DFT results

[PET-OMat-S (machine-learned potential)] ordered Hf0.5Ti0.5Si2 in F222, no. 22 (remark: without LO-TO splitting): highest zone-center phonon = 384 cm⁻¹